SrLuCuTe3 (Cmcm)
functional: r²SCAN+rVV10
cell volume per atom: 28.6 A^3/atom

TiIrF5 (C2/c)
functional: r²SCAN+U
cell volume per atom: 13.8 A^3/atom

tetragonal BiIn2Na (I4/mmm)
functional: r²SCAN+rVV10
cell volume per atom: 26.7 A^3/atom

hexagonal SnPbMn6 (P-6m2)
functional: DFT (r2SCAN)
cell volume per atom: 17.4 A^3/atom